Ti3Br7Cl (Cm) was studied in hybrid DFT (HSE06), where its computed minimum direct band gap equals 1.11 eV.

Within GW (G0W0 from r²SCAN), Ag2VO6As (P-1, #2) is found to have a computed minimum direct band gap of 3.20 eV, a Z factor at the valence band edge of 0.74, a CBM quasiparticle weight Z of 0.71, a computed electronic band gap E_g with SOC included of 3.13 eV and a computed lowest direct bandgap including spin-orbit interaction of 3.17 eV.

Zr7Ba2O16 (R-3, #148) was studied in GW (G0W0 from r²SCAN), where its computed minimum direct band gap equals 6.04 eV, its Z factor at the valence band edge equals 0.76, its CBM quasiparticle weight Z equals 0.82, its computed electronic band gap E_g with SOC included equals 5.77 eV and its computed lowest direct bandgap including spin-orbit interaction equals 6.04 eV.

Within hybrid DFT (HSE06), AlAuTe2 (I-42m, #121) is found to have a computed minimum direct band gap of 2.02 eV, a computed electronic band gap E_g with SOC included of 1.86 eV and a computed lowest direct bandgap including spin-orbit interaction of 1.86 eV.